| Formula | Space group | Functional | Result |
|---|---|---|---|
| Sr<sub>2</sub>ZnAl | R3m | PET-OMat-S (machine-learned potential) | shear modulus (Hill average) 9.88 GPa; Young's modulus (Hill average) 26.07 GPa; elastic constant C11 45.48 GPa; elastic constant C12 25.74 GPa; elastic constant C13 12.49 GPa; elastic constant C33 31.81 GPa |
| MgSc<sub>2</sub>HfO<sub>6</sub> | R3 | evGW0@r2SCAN | calculated smallest direct gap 7.439 eV |